First-principles data

| Formula | Symmetry | Case | Functional | E_vac − E_F [eV] |
|---|---|---|---|---|
| Ru2TaEr | Fm-3m | (331) face | r2SCAN meta-GGA | 3.55 |
| Zr5IrSb3 | P63/mcm | (11-20) surface | r2SCAN meta-GGA | 3.69 |